monoclinic Sr$_{3}$Zn$_{6}$Sb$_{2}$As$_{4}$ [C2/m] | rSCAN (remark: doubtful: it includes the strain energy of another functional's geometry) | SrZn$_{2}$Sb$_{2}$–SrZn$_{2}$As$_{2}$ mixing energy (P$\bar{3}$m1 endmembers as reference): 13.02 meV atom⁻¹